{"formula": "Sr2Pd3AuGa4", "sg": "P-4m2, #115", "case": "lithium dopant on a gallium site (Li_Ga) (site 1 of 3), 1 in every 16 substituted", "xc": "PBEsol", "substitution energy [eV]": 0.44}
{"formula": "PdSe2", "sg": "Pa-3, #205", "case": "magnesium dopant on a palladium site (Mg_Pd), 1 in every 8 substituted", "xc": "r2SCAN", "lattice constant a [Å]": 6.272, "mean distance from the doped site to its 6 nearest neighbours [Å]": 2.733, "change in volume per atom [%]": 1.685}
{"formula": "Ca2TiPt3Si4", "sg": "C222, #21", "case": "cobalt dopant on a platinum site (Co_Pt) (4-fold site), 1 in every 9 substituted", "xc": "BEEF-vdW", "remark": "doubtful: it includes the strain energy of another functional's geometry", "substitution energy [eV]": 1.65}
{"formula": "Zr4IrPt3Ga2Al2", "sg": "Imm2", "xc": "PBEsol", "remark": "doubtful: the cell and its end members may not have kept one structure", "energy of mixing from Zr2Pt2GaAl and Zr2Ir2GaAl in the P-6m2 structure [meV/atom]": -2.143}